DFT results

The (110) face of Pb2Sn2SSe3 (P4mm, tetragonal) (d_slab = 14.9 Å) was studied in r²SCAN (remark: doubtful: it includes the strain energy of another functional's geometry), where its surface energy equals 0.2 J/m2. The (001) face of Mg3WO6 (P21/c, monoclinic) (d_slab = 11.3 Å) was studied in HSE06, where its surface energy equals 1.2 J/m2. Within r²SCAN, the (110) face of GdPd2In (Fm-3m, cubic) (d_slab = 9.5 Å) (remark: doubtful: it includes the strain energy of another functional's geometry) is found to have a surface energy of 0.9 J/m2. Within PBEsol, the (0001) face of Mg2PdAl (P63/mmc, hexagonal) (d_slab = 4.3 Å) is found to have a surface energy of 0.9 J/m2. Within r²SCAN, the (11-20) face of Hg2Zn2S3Te (P3m1, trigonal) (d_slab = 6.1 Å) is found to have a surface energy of 0.2 J/m2. The (11-20) face of Zn5SSe3Te (R3m, rhombohedral) (d_slab = 4.0 Å) was studied in HSE06, where its surface energy equals 0.2 J/m2. Within r²SCAN, the (100) face of Ca2Rh2Sb (C2/c, monoclinic) (d_slab = 9.6 Å) is found to have a surface energy of 1.2 J/m2. Within PBEsol, the (010) face of GaTaO4 (Pbcn, orthorhombic) (d_slab = 5.8 Å) is found to have a surface energy of 0.6 J/m2. The (100) surface of ZrMn2B2 (I4/mmm) (10.1 Å film) was studied in HISS (remark: doubtful: it includes the strain energy of another functional's geometry), where its surface energy equals 1.7 J/m2. The (10-10) face of kotulskite (PdTe) (P63/mmc, hexagonal) (d_slab = 14.4 Å) was studied in r²SCAN, where its surface energy equals 0.5 J/m2. Within r²SCAN, the (10-11) surface of D024 ZrPd3 (P63/mmc) (9.7 Å film) is found to have a surface energy of 2.2 J/m2. Within LDA, the (010) face of WMoGe4 (Cmmm, orthorhombic) (d_slab = 8.2 Å) (remark: doubtful: it includes the strain energy of another functional's geometry) is found to have a surface energy of 1.8 J/m2. Within r²SCAN, the (11-20) face of Zr2PtPdGa2 (P-6m2, hexagonal) (d_slab = 11.2 Å) is found to have a surface energy of 1.9 J/m2. Within r²SCAN+D3(BJ), the (11-20) face of lithium niobate-type MgTiO3 (d_slab = 5.1 Å) is found to have a surface energy of 1.7 J/m2. The (010) surface of MgY3Pd2CuAl2 (Amm2) (12.3 Å film) was studied in HSE06 (remark: doubtful: it includes the strain energy of another functional's geometry), where its surface energy equals 1.5 J/m2. The (010) surface of In3Ga2As3Sb2 (Imm2) (8.7 Å film) was studied in PBEsol, where its surface energy equals 0.5 J/m2.